Calculated properties

Q: What does DFT (r2SCAN) give for the (131) facet of orthorhombic Mo3Ge2Si4 in Fmmm?
A: The surface energy is 2.0 J/m2.

Task: estimate the r²SCAN+rVV10 result for the (001) facet of orthorhombic DyScS3 in Pnma.
Answer: surface energy 1.0 J/m2

Q: What does r²SCAN+rVV10 give for the (0001) facet of rhombohedral Ta2BSe2 in R-3m?
A: The surface energy is 0.2 J/m2.

Task: estimate the DFT (r2SCAN) result for the (10-11) facet of hexagonal SrBe3O4 in P-62c.
Answer: surface energy 1.3 J/m2

Q: What does DFT (r2SCAN) give for the (01-11) facet of trigonal Be11PdSe12 in P321?
A: The surface energy is 0.0 J/m2.

Q: What does DFT (r2SCAN) give for the (001) surface of Ga3Al4SbAs6 in C2?
A: The surface energy is 0.8 J/m2.

Q: What does DFT (r2SCAN) give for the (20-1) facet of triclinic Bi3HfTiTa11O36 in P1?
A: The surface energy is 0.9 J/m2.

Task: estimate the DFT (r2SCAN) result for the (0001) facet of trigonal TaVAuC in P-3m1.
Answer: surface energy 1.1 J/m2

Task: estimate the DFT (r2SCAN) result for the (101) facet of α-cristobalite GeO2 in P4_12_12.
Answer: surface energy 1.1 J/m2

Task: estimate the DFT (r2SCAN) result for the (01-12) facet of trigonal Ni2In2Ga in P-3m1 (without spin polarization).
Answer: surface energy 1.2 J/m2

Task: estimate the DFT (r2SCAN) result for the (0001) surface of beta-GaS in P63/mmc.
Answer: surface energy 0.0 J/m2

Q: What does DFT (r2SCAN) give for the (10-11) facet of hexagonal Sc2TaN3 in P6_3/mmc?
A: The surface energy is 2.4 J/m2.

Task: estimate the r²SCAN+rVV10 result for the (11-20) facet of rhombohedral Tl3AsSe3 in R3m.
Answer: surface energy 0.4 J/m2

Task: estimate the r²SCAN+rVV10 result for the (110) facet of cubic Li3IrPd4Cd4In4 in P-43m.
Answer: surface energy 1.2 J/m2

Task: estimate the DFT (r2SCAN) result for the (101) facet of orthorhombic La15TcO16Se4S8 in Pmm2 (remark: perhaps lowered by a distortion).
Answer: surface energy 0.8 J/m2

Q: What does DFT (r2SCAN) give for the (121) surface of Y2RhCuAs2 in Pmmn?
A: The surface energy is 1.1 J/m2.